Calculated properties

## tetragonal PbSn4S5 (100) (space group #79), 4.6 Å thin film
HSE06 results
remark: doubtful: the cells may differ in a second way, such as a distortion that only some of them made, so their differences needn't come from the stated change
calculated band gap Eg: 1.07 eV

## triclinic Ca4GeTe3S2 (space group #1)
PBEsol results
remark: doubtful
electron effective mass m*: 0.43 m_e